Simulation summary

Task: estimate the r²SCAN+rVV10 result for C2H4/Si(100)-(2×1)-Cl (one Cl bonded to each dimer atom) (0.85 intact molecules per nm²) (remark: at best metastable, as a reacted form is lower in r2SCAN+rVV10).
Answer: deformation energy of the surface 0.00 eV, deformation energy of the adsorbate 0.00 eV, interaction energy of the deformed adsorbate and surface -0.17 eV, nonlocal dispersion term of the adsorption energy -0.10 eV, zero-point energy change on adsorption 0.02 eV and highest harmonic wavenumber of the adsorbate 3222 cm-1

Q: What does r²SCAN+rVV10 give for SiH4/GaAs(110), clean surface (0.74 intact molecules per nm²)?
A: The deformation energy of the surface is 0.02 eV, the deformation energy of the adsorbate is 0.02 eV, the interaction energy of the deformed adsorbate and surface is -0.39 eV, the nonlocal dispersion term of the adsorption energy is -0.16 eV, the zero-point energy change on adsorption is 0.03 eV and the highest harmonic wavenumber of the adsorbate is 2263 cm-1.

Q: What does r²SCAN+rVV10 give for dicobalt hexacarbonyl tert-butylacetylene adsorbed on bare TiN(100) (0.56 intact molecules per nm²) (remark: partly dissociated, with a bond stretched by over 18%)?
A: The deformation energy of the surface is 0.67 eV, the deformation energy of the adsorbate is 3.00 eV, the interaction energy of the deformed adsorbate and surface is -6.58 eV and the nonlocal dispersion term of the adsorption energy is -1.06 eV.

Q: What does r²SCAN+rVV10 give for SiH4 adsorbed on hydroxylated α-quartz SiO2(0001) with 9.7 geminal OH groups per nm² (0.70 intact molecules per nm²)?
A: The deformation energy of the surface is 0.00 eV, the deformation energy of the adsorbate is 0.00 eV, the interaction energy of the deformed adsorbate and surface is -0.21 eV, the nonlocal dispersion term of the adsorption energy is -0.12 eV, the zero-point energy change on adsorption is 0.03 eV and the highest harmonic wavenumber of the adsorbate is 2247 cm-1.

Q: What does r²SCAN+rVV10 give for AsH3 on clean monoclinic HfO2(-111) (0.76 intact molecules per nm²)?
A: The deformation energy of the surface is 0.07 eV, the deformation energy of the adsorbate is 0.04 eV, the interaction energy of the deformed adsorbate and surface is -0.75 eV, the nonlocal dispersion term of the adsorption energy is -0.20 eV, the zero-point energy change on adsorption is 0.06 eV and the highest harmonic wavenumber of the adsorbate is 2267 cm-1.

Task: estimate the r²SCAN+rVV10 result for RuCp2 adsorbed on bare Ir(111) (0.98 intact molecules per nm²) (remark: partly dissociated, with a bond stretched by over 18%; at best metastable, as a reacted form is lower in r2SCAN+rVV10).
Answer: deformation energy of the surface 0.57 eV, deformation energy of the adsorbate 8.14 eV, interaction energy of the deformed adsorbate and surface -10.33 eV and nonlocal dispersion term of the adsorption energy -1.23 eV

Q: What does r²SCAN+rVV10 give for SiH2(NMe2)2 adsorbed on bare anatase TiO2(101) (coverage 0.86 per nm², intact) (remark: partly dissociated, with a bond stretched by over 18%)?
A: The deformation energy of the surface is 1.95 eV, the deformation energy of the adsorbate is 3.77 eV, the interaction energy of the deformed adsorbate and surface is -7.37 eV and the nonlocal dispersion term of the adsorption energy is -0.68 eV.

Task: estimate the r²SCAN+rVV10 result for BCl3 adsorbed on fluorinated β-Ga2O3(010) with 2.9 terminal and 8.7 bridging F per nm² (0.73 intact molecules per nm²) (remark: the surface is metastable, as it has a lower form).
Answer: deformation energy of the surface 1.32 eV, deformation energy of the adsorbate 1.51 eV, interaction energy of the deformed adsorbate and surface -4.39 eV, nonlocal dispersion term of the adsorption energy -0.37 eV, zero-point energy change on adsorption 0.04 eV and highest harmonic wavenumber of the adsorbate 974 cm-1

Q: What does r²SCAN+rVV10 give for BCl3 on Cl-terminated Si0.5Ge0.5(100)-(2×1), with one Cl per dimer atom (0.82 intact molecules per nm²) (remark: one random arrangement of the alloy)?
A: The deformation energy of the surface is 0.00 eV, the deformation energy of the adsorbate is 0.00 eV, the interaction energy of the deformed adsorbate and surface is -0.26 eV, the nonlocal dispersion term of the adsorption energy is -0.18 eV, the zero-point energy change on adsorption is 0.01 eV and the highest harmonic wavenumber of the adsorbate is 946 cm-1.

Task: estimate the r²SCAN+rVV10 result for SiMe3(NMe2) adsorbed on fluorinated monoclinic ZrO2(-111), with 18.0 F per nm² (coverage 0.75 per nm², intact) (remark: the surface is metastable, as it has a lower form; a bond of the surface opens).
Answer: deformation energy of the surface 1.02 eV, deformation energy of the adsorbate 0.49 eV, interaction energy of the deformed adsorbate and surface -2.33 eV and nonlocal dispersion term of the adsorption energy -0.58 eV

Q: What does r²SCAN+rVV10 give for HfCp2Cl2 adsorbed on bare monoclinic WO3(001) (0.92 intact molecules per nm²) (remark: at best metastable, as a reacted form is lower in r2SCAN+rVV10)?
A: The deformation energy of the surface is 0.17 eV, the deformation energy of the adsorbate is 0.08 eV, the interaction energy of the deformed adsorbate and surface is -1.37 eV and the nonlocal dispersion term of the adsorption energy is -0.60 eV.

Task: estimate the r²SCAN+rVV10 result for InMe3 adsorbed on fluorinated bixbyite In2O3(111), with 3.4 bridging F per nm² (0.56 intact molecules per nm²) (remark: partly dissociated, with a bond stretched by over 18%; at best metastable, as a reacted form is lower in r2SCAN+rVV10; a bond of the surface opens).
Answer: deformation energy of the surface 1.07 eV, deformation energy of the adsorbate 2.43 eV, interaction energy of the deformed adsorbate and surface -4.84 eV and nonlocal dispersion term of the adsorption energy -0.36 eV